Calculations on tetragonal ZnPd5Al4 in No. 123 with LDA yield a DOS within ~0.2 eV of EF of 0.323 states/eV per atom.
With N12, we obtain for rhombohedral Al4BAs3Bi2 in No. 160 (lattice parameters set to Al4BAs3Sb2 values) a DOS within ~0.2 eV of EF of 0.070 states/eV per atom.
Calculations on trigonal Hf3ZrSn2C2 in No. 156 with LDA (VWN) yield a DOS within ~0.2 eV of EF of 0.381 states/eV per atom.
Calculations on tetragonal Cu2VS4 in No. 111 ((001)-plane biaxial strain: +0.8%) with r2SCAN+D3(BJ) yield a DOS within ~0.2 eV of EF of 0.772 states/eV per atom, a strain energy of 1.003 meV/atom and an average of the two in-plane principal stresses (tension taken as positive) of 0.843 GPa.